Task: estimate the r2SCAN+rVV10 result for the band of the rock of CH3 bonded to Si (mixed with the symmetric Si-C stretch of CH3 bonded to Si; Si-O stretch of O bonded to C and Si; the 2nd highest in wavenumber of 3 such; 2 modes per cell) at the reacting site after the step O-H* + SiMe3(OMe) → O-SiMe2(OMe)* + CH4 on α-cristobalite SiO2(101) surface with 4.9 single silanol groups per nm² (1.6 nm² cell) (remark: such values missed their lab check in r2SCAN+rVV10; the product may have lower forms).
Answer: harmonic wavenumber (intensity-weighted mean) 731 cm-1 and harmonic wavenumber with D in place of H 596 cm-1

Task: estimate the PBEsol on HSE06 geometries result for a pair made of a fluorine substitutional on oxygen and a scandium substitutional on hafnium in monoclinic hafnia (charge -1, spin 1/2, on the O site with 3 Hf at a mean 2.08 Å, about C1 symmetry, nucleus: Hf with 7 O at 2.04 to 2.24 Å, 3.54 Å from the atom with the most spin) (remark: hardly checked against measurements for such a metal; the orbital term is left out, and may be large; the isotropic part lacks core polarization).
Answer: isotropic ¹⁷⁷Hf hyperfine coupling a 11.0 MHz and axial ¹⁷⁷Hf hyperfine coupling b (A∥ = a + 2b) -0.37 MHz

Q: What does PBEsol ΔSCF on r2SCAN geometries give for a pair made of a gallium substitutional on zirconium and a hafnium substitutional on zirconium in monoclinic zirconium dioxide (charge -1, atom: O with 1 Zr at 2.02 Å, 1 Hf at 2.04 Å and 1 Ga at 2.05 Å, 2.0 Å from the defect) (remark: such values missed their lab check)?
A: The core-level O 1s binding-energy shift (relative to the same site in the perfect crystal) is -0.31 eV and the core-level O 1s binding-energy shift (relative to the mean over O's sites in the perfect crystal) is -0.54 eV.

Task: estimate the B3LYP-D4/C-PCM result for TS2 for Si–O bond cleavage in Si(OSiH3)2(OH)-OH (SiO2 cluster model) by aqueous H2F3⁻ (3 further explicit waters, etchant at 1 mol/L, associative path; at this point: Si-O breaks).
Answer: Si-O distance (bond to the leaving group) 2.238 Å and magnitude of the imaginary frequency 105 cm-1